Simulation summary

Ta3Si2 in I-42m, temperature: 1500, phases: crystal; DFT-r2SCAN; volume of the crystal at 1500 K, by ab initio dynamics 16.81 Å³ per atom